Computed values

reaction H2* → 2 H* on Si-terminated MnP-type RhSi(011) (axes b < a < c) precovered with 15.2 H per nm², 1.58 nm² cell / harmonic transition-state theory on optB88-vdW//rev-vdW-DF2 (remark: the same calculation in rev-vdW-DF2 missed its lab check on clean surfaces' barriers) / lg(k_fwd/s⁻¹) at 200 °C 5.9 / lg(k_fwd/s⁻¹) at 300 °C 6.6 / lg(k_fwd/s⁻¹) at 400 °C 7.1 / lg(k_rev/s⁻¹) at 300 °C, site-normalised, unit coverages 12.5
Mo(110), with half a layer of O in threefold hollows (2×1), then modified (added Cl: 7.2 per nm²), recoil ejection of Cl from the surface, kick along the outward normal to the Cl atom, which has 3 Cl-Mo bonds to the surface and is outermost, 1.12 nm² cell at 0 K, one trajectory after a recoil of 3.317 eV / r2SCAN molecular dynamics (remark: the fragment may still share charge with the slab where its flight was stopped) / outward z-displacement of Cl at time 13.99 fs 0.57 Å / outward z-displacement of Cl at time 26.3 fs 1.02 Å / outward z-displacement of Cl at time 43.5 fs 1.54 Å / outward z-displacement of Cl at time 64.5 fs 2.06 Å / outward z-displacement of Cl at time 85.5 fs 2.51 Å
a-InZnO (In:Zn = 1:3), O atom (bonded to 4 Zn; 3.04 Å from the defect) at an O vacancy with one H 3.0 Å away (charge -1; as H on metal; the missing O was bonded to 1 In and 3 Zn; the metals nearest to the vacant site are Zn at 1.4 Å, Zn at 1.5 Å, In at 2.1 Å, Zn at 2.5 Å and Zn at 3.2 Å) / LAK on r2SCAN geometries (remark: such values missed their lab check; a learned potential made the glass; it may ionize in a larger cell; metals trap two of the electrons, and in HSE06 such forms are almost never as stable as charge +1) / nuclear quadrupole coupling constant C_Q of ¹⁷O -2.19 MHz
a-GaZnO (Ga:Zn = 2:1), Ga atom (bonded to 4 O; 3.80 Å from the defect) at an O vacancy holding two H (charge +2; as one H on metal and a hydroxyl; the missing O was bonded to 2 Ga and 1 Zn; nearest metals Zn at 1.7 Å, Ga at 1.8 Å, Ga at 3.1 Å, Ga at 3.3 Å and Ga at 3.3 Å) / HSE06 on r2SCAN geometries (remark: such values missed their lab check; a learned potential made the glass; includes a lasting rearrangement of the glass) / quadrupole interaction constant C_Q of the ⁷¹Ga nucleus 17.1 MHz
platinum ad-atom on a free-standing GaSe sheet one layer thick / HSE06 (remark: the same atoms are lower as another defect; a charge is only barely stable; such values missed their lab check) / E(0/+) - E_VBM 0.11 eV / E_CBM - E(0/+) 2.74 eV / ε(+1/0) − E_vac -6.21 eV
the gas-phase silylation AlCl3 + Si2Cl6 → Al(SiCl3)Cl2 + SiCl4 / ωB97X-D3(BJ) / Al–Cl bond distance (reacting bond, first reactant) 2.07 Å / Al-Cl Mayer BO (reacting bond, reactant 1) 1.27 / Hirshfeld charge q_Al in reactant 1 0.54 e / Si–Si distance of the second reactant's reacting bond 2.31 Å / MBO of the reacting Si–Si bond in reactant 2 0.90 / q(Si) (Hirshfeld, reacting atom of reactant 2) 0.24 e
wurtzite gallium mononitride [P6₃mc, #186], calcium-for-gallium substitution, charge +1, spin 1, about Cs symmetry, nucleus: Ga with 4 N at 1.94 to 1.95 Å, 4.68 Å from the atom with the most spin, mean of 2 alike / PBEsol on HSE06 geometries (remark: the isotropic part lacks core polarization) / Fermi contact term for ⁶⁹Ga -7.25 MHz / b(⁶⁹Ga) (axial hf term, A∥ = a + 2b) 1.05 MHz
gas-phase dissociative ionization e⁻ + Ru(allyl)(CO)2 → Ru(allyl)(CO)⁺ + CO + 2 e⁻ / CCSD(T)//ωB97X-D3(BJ) (remark: not checked against measurements) / 0 K thermochemical limit for the reaction 8.93 eV
abstraction Nb(CH₃)₃Cl₂(g) + Cl(g) → Nb(CH₂)(CH₃)₂Cl₂(g) + HCl(g) / ωB97X-D3(BJ) / interatomic distance R(Cl-H) of the newly created bond in the second product 1.28 Å / Mayer bond order of the second product's new chlorine–hydrogen bond 0.99 / partial atomic charge of chlorine in the second product (Hirshfeld method) -0.13 e
perovskite SrHfO₃ with 1 In and 1 Ta both substituting for Hf per 8 formula units, lowest arrangement found, stress-free, space group P-1 / r2SCAN+rVV10 (remark: not checked against measurements) / mean indium–ligand distance 2.140 Å / minimum In bond distance d_min 2.114 Å / ECN of In 5.9 / maximum indium offset with respect to its site in the ideal structure 0.00 Å / maximum oxygen offset with respect to its site in the ideal structure 0.43 Å
tetragonal ZrO₂ in P42/nmc with La at 3.12% and Sc at 3.12% of the cation sites and O vacancies at 1.56% of the O sites for charge neutrality, stress-free, one quasi-random Zr30LaScO63 cell / r2SCAN (remark: the same calculation in r2SCAN+rVV10 missed its lab check; the tetragonal cell is distorted, and is tetragonal only on average) / mean static dielectric constant at fixed strain 43.1 / lowest principal static dielectric constant at constant strain 20.3 / middle eigenvalue of the static dielectric tensor at fixed strain 51.4 / highest principal static k value at fixed strain 57.6
Si–Si bond cleavage in the silicon cluster model SiHF₂-SiH₃ by OH⁻ in the presence of N(CH₃)₄⁺ in aqueous solution, 3 further explicit waters, etchant at 1 mol/L, its parts already together, associative path / PBE0-D3(BJ)/SMD//B3LYP-D4 (remark: this method missed its lab check) / Δ‡G at 25 °C (greatest increase from the reactants or any preceding local minimum) 52.4 kJ mol⁻¹ / log10 of the pseudo-first-order Eyring rate constant per bond in s⁻¹ at 25 °C and 1 mol/L preassociated etchant 3.6
a-InZnO (In:Zn = 1:2), Zn atom (bonded to 5 O; to 4 O without the defect; 3.85 Å from the defect) at an O vacancy (charge +2; the missing O was bonded to 1 In and 3 Zn; nearest metals Zn at 1.6 Å, Zn at 2.2 Å, Zn at 2.2 Å, In at 3.2 Å and In at 3.3 Å) / LAK on r2SCAN geometries (remark: such values missed their lab check; a learned potential made the glass; includes a lasting rearrangement of the glass) / ⁶⁷Zn C_Q -22.6 MHz
reaction CH₂CH* → CH₂* + CH* on Al/Cu-terminated θ-CuAl₂(101) / rev-vdW-DF2 (remark: this method missed its lab check; the barrier may be too low, as DFT didn't follow the whole path) / activation energy (E_a) relative to the adsorbed reactant state 1.37 eV
reaction TiCpCl3(g) + Si3H8(g) → TiSi2(s) + CpH(g) + SiCl2(g) + 3 H2(g) + HCl(g) / optB88-vdW//rev-vdW-DF2 (remark: this method missed its lab check, putting depositions too far uphill) / reaction energy from total electronic energies 2.94 eV / ΔG_rxn (200 °C, each gas at 1 bar) 0.58 eV / ΔG_rxn (300 °C, each gas at 1 bar) 0.13 eV / ΔG_rxn (400 °C, each gas at 1 bar) -0.32 eV
O-vacancy defect near the interface between SiO₂ and Si(111), 2.4 Å into the amorphous SiO2 from interface 1, at a site bonded to 2 Si / HSE06 (remark: one site in one model; one charge is only metastable; the carrier is trapped on other atoms nearby; its rebonding leaves an atom further out short of a bond; this method missed its lab check) / (+1/0) charge transition level above the Si VBM -0.74 eV / E_C − E_t (+1/0, Si) 1.87 eV / (+1/0) charge transition level above the VBM of amorphous SiO₂ 2.79 eV / E_C − E_t (+1/0, a-SiO₂) 4.68 eV
oxygen-deficient ferroelectric o-phase HfO₂ (Pca2_1), uncompensated, O-site vacancy fraction 3.12%, (111) film at 0% biaxial strain, Hf32O62 cell, uniform polarization reversal with oxygen crossing the cation planes, through Pbcm / LDA (remark: the same calculation in r2SCAN+rVV10 missed its lab check; real films switch at far lower fields) / intrinsic coercive field from the maximum slope of the switching path, forward 17.0 MV/cm / theoretical intrinsic coercivity from the steepest slope of the polarization-reversal path, backward 17.0 MV/cm
amorphous indium gallium zinc oxide with an atomic ratio of In:Ga:Zn = 1:1:4, metal with a share of the trapped electrons at an O vacancy (charge 0) / r2SCAN ΔSCF (remark: not checked against measurements; a learned potential made the glass; some sites may ionize in a larger cell) / average In 3d binding energy shift for 8 sites occupied by In, with respect to the In average in the defect-free film -0.39 eV / lowest shift in In 3d core-electron binding energy (ΔCEBE) among 8 indium sites, measured from the indium mean in the defect-free film -0.82 eV / highest indium 3d binding-energy shift among the 8 sites occupied by indium, with that element's mean in the defect-free film taken as zero 0.22 eV / 1-sigma scatter of the In 3d core-electron binding energy shift (ΔCEBE) across 8 sites where the atom concerned is indium 0.30 eV
adsorbate-free In₂O₃(111) in the bixbyite structure, Cl atom (bonded to 2 In of the surface) of reacted Cl2 (split into Cl (on O) and Cl (on In)), coverage 0.56 per nm² / r2SCAN ΔSCF on r2SCAN+rVV10 geometries (remark: not checked against measurements; other products may be lower) / Cl 2p3/2 binding energy minus that of Cl bonded to Cl in gaseous Cl₂ -4.39 eV / chlorine 2p3/2 binding energy shift excluding final-state relaxation (measured from Cl bonded to one neighbouring Cl in Cl₂ vapour) -2.07 eV / final-state part of ΔBE(Cl 2p3/2) vs. Cl bonded to Cl in Cl₂(g) -2.32 eV
α-quartz SiO₂(101̄0) with 7.6 × 10¹⁴ vicinal silanols cm⁻², etch step (*O)Si(OH)3 + H2O(g) + H2O(g) → *OH + H2O(g) + Si(OH)4(g) (H2O breaking the last Si-O back bond, with a second H2O as the proton's relay; once the site has reacted with 2 H2O), 1.31 nm² cell / r2SCAN+rVV10 (remark: other bonds change too) / product O-H bond length (new bond) 0.96 Å
elementary step Zr(CH₃)₂* → Zr(CH₃)* + CH₃* over silicon-terminated ZrSi₂(021) indexed with c < a < b / optB88-vdW//rev-vdW-DF2 (remark: this method puts whole depositions too far uphill) / reaction energy with each species adsorbed separately -0.69 eV
amorphous In-Ga-Zn oxide (In:Ga:Zn = 2:3:1), O atom (neighbours Ga at 1.87 Å (which has 4 O), Zn at 1.89 Å (4 O), In at 2.15 Å (6 O), In at 2.20 Å (6 O); 3.97 Å from the defect) at an O vacancy (charge 0; the missing O was bonded to 1 In and 2 Ga; nearest metals In at 1.3 Å, Ga at 1.8 Å, Ga at 2.4 Å, In at 3.3 Å and Zn at 3.5 Å) / r2SCAN (remark: not checked against measurements; a learned potential made the glass; with the core hole its sign may differ) / initial-state ΔBE(O 1s) vs. the O mean in the defect-free film 0.26 eV / O 1s binding energy shift in the initial-state approximation, relative to the same atom without the defect 0.57 eV
intermediate in the aqueous oxidation of the Si-H bond of Si(SiH3)F2-H (a cluster model of silicon) by H2O2 with NH3, 3 further explicit waters, etchant at 1 mol/L, its parts already together, multistep oxidation; at this point: adduct / ωB97M-V/SMD//B3LYP-D4 / WBI of the Si–H bond to the leaving group 0.86 / net atomic charge of the silicon centre from intrinsic atomic orbitals 1.32 e / q_IAO(leaving H) -0.22 e / WBI of the newly formed Si–O bond 0.53
a-GaZnO (Ga:Zn = 5:1), O atom (neighbours Ga at 1.90 Å (which has 3 O), Ga at 1.92 Å (4 O), Ga at 1.95 Å (5 O); 6.61 Å from the defect) at an O vacancy (charge +1; the missing O was bonded to 4 Ga; nearest metals Ga at 1.8 Å, Ga at 2.0 Å, Ga at 2.2 Å, Ga at 2.4 Å and Ga at 3.0 Å) / r2SCAN (remark: a learned potential made the glass; this form is never the stable one in HSE06) / s contribution to the local spin moment in the PAW sphere 0.010 electrons / l = 1 projected spin population in the atom's PAW augmentation sphere 0.059 electrons